Calculated properties

Crystal	Symmetry	Functional	Result
ZnCd3Se4	Amm2	hybrid DFT (HSE06)	density 5.165 g/cm³; mean distance to the nearest neighbour 2.564 Å; lattice constant a 4.276 Å; lattice constant b 10.54 Å; lattice constant c 10.25 Å; mean distance from Zn to its 4 nearest neighbours 2.511 Å
Co₂VHfSi₂	No. 31	DFT (r2SCAN)	density 8.592 g/cm³; mean distance to the nearest neighbour 2.367 Å; lattice constant a 3.653 Å; lattice constant b 6.156 Å; lattice constant c 6.934 Å; mean distance from Hf to its 16 nearest neighbours 2.879 Å